First-principles data

Formula; Space group; Theory; Formation energy per atom [eV per atom]
ZrW24Mo7; No. 225; r2SCAN; 0.00
Ag2CdSiTe2Se2; No. 5; HSE06+D3; -0.29